Calculations on the Cs-Ag compound CsAg in Pm3̄m with PBEsol+SOC yield a calculated VBM–CBM gap of 0.00 eV.
With WC, we obtain for the titanium niobium aluminum carbide Ti₂NbAlC₂ in P3m1 a calculated VBM–CBM gap of 0.00 eV.